Simulation summary

DFT (r2SCAN) predicts that YV₂Ge₂ (I4/mmm, #139) has a density of states within about 0.2 eV of the Fermi level of 0.355 states/eV per atom.
hybrid DFT (HSE06) gives ScCu₄Cd (F4̄3m, #216) (under biaxial strain of +2.4% in the (110) plane, other dimensions fixed) a density of states within about 0.2 eV of the Fermi level of 0.382 states/eV per atom, an energy relative to the unstrained cell of 12.26 meV/atom and a mean in-plane stress, positive in tension of 5.268 GPa.
PBEsol+SOC gives Ta₂MnVPt₄ (Cmmm, #65) a density of states within about 0.2 eV of the Fermi level of 0.690 states/eV per atom, a largest spin moment on one atom of 2.802 μB and a largest orbital moment on one atom, in size of 0.028 μB.
TM gives Ti₂N (P6₃/mmc, #194) a density of states within about 0.2 eV of the Fermi level of 1.084 states/eV per atom.